First-principles data

EV93 gives Cd2Mg4S3Se3 [P3m1] a relative permittivity εr (electronic contribution, averaged over directions) of 4.508, a n∞ (orientational average) of 2.123 and a birefringence (ne − no) of -0.020.
GGA-PBEsol predicts that K3NaAu2Sb2 [Pm] (remark: doubtful) has a relative permittivity εr (electronic contribution, averaged over directions) of 9.372 and a n∞ (orientational average) of 3.061.
GGA-PBEsol gives NaLu2NbO6 [P2_1/c] a relative permittivity εr (electronic contribution, averaged over directions) of 4.553 and a n∞ (orientational average) of 2.134.
GGA-PBEsol gives Ba3SnTe4 [Pmm2] (remark: doubtful) a relative permittivity εr (electronic contribution, averaged over directions) of 8.771 and a n∞ (orientational average) of 2.962.
r²SCAN gives Sc3In2N5 [Immm] (+3% biaxial strain in the (100) plane, other dimensions held) (remark: doubtful) a relative permittivity εr (electronic contribution, averaged over directions) of 9.042 and a n∞ (orientational average) of 3.007.
EV93 gives SrTiPb2O6 [F-43m] a relative permittivity εr (electronic contribution, averaged over directions) of 6.233, a n∞ (orientational average) of 2.497 and a birefringence (ne − no) of 0.000.
Experimentally, CdS (P63mc) has an electronic permittivity of 5.3 (hexagonal, 298 K) and a refractive index of 2.5 (greenockite). GGA-PBEsol predicts that wurtzite CdS [P63mc] (started as wurtzite) (remark: doubtful) has a relative permittivity εr (electronic contribution, averaged over directions) of 6.285 and a n∞ (orientational average) of 2.507.
GGA-PBEsol gives cesium tetrafluoroaluminate (CsAlF4) [P4/mmm] a relative permittivity εr (electronic contribution, averaged over directions) of 2.278, a n∞ (orientational average) of 1.509 and a birefringence (ne − no) of -0.028.
GGA-PBEsol predicts that NaHgTe [C2/m] (remark: doubtful) has a relative permittivity εr (electronic contribution, averaged over directions) of 9.517 and a n∞ (orientational average) of 3.085.
GGA-PBEsol gives MgPbSSe [P-6m2] (+1.6% (0001) biaxial strain) (remark: doubtful) a relative permittivity εr (electronic contribution, averaged over directions) of 10.55 and a n∞ (orientational average) of 3.248.
SOGGA predicts that SrGeCl6 [R-3m] (remark: doubtful: it relaxed to a cell whose proportions differ from the given one's by over 8%) has a relative permittivity εr (electronic contribution, averaged over directions) of 3.018 and a n∞ (orientational average) of 1.737.
SOGGA predicts that NaAs4N3O6 [P6/mmm] has a relative permittivity εr (electronic contribution, averaged over directions) of 3.594, an energy at which optical absorption first reaches 10 per micrometre of 3.863 eV, a power reflection coefficient at 589 nm of 13.19 %, a n(589 nm) of 2.141, an imaginary part of the refractive index at 589 nm of 0.000 and a n(193 nm) of 2.148.